| crystal | symmetry | method | remark | E$_{f}$ [eV atom⁻¹] |
|---|---|---|---|---|
| cubic TiV$_{4}$W | F$\bar{4}$3m | RPA@r2SCAN | doubtful: it includes the strain energy of another functional's geometry | 0.0 |
| Hf4PtSe5Te5 | P3m1 | rev-vdW-DF2 | - | -0.9 |
| C12H12Br2Cl2AuN2 | P-1 | r2SCAN+D3(BJ) | - | -0.1 |
| rhombohedral Rb$_{3}$SbSeTe$_{3}$ | R3m | rSCAN | doubtful: it includes the strain energy of another functional's geometry | -0.9 |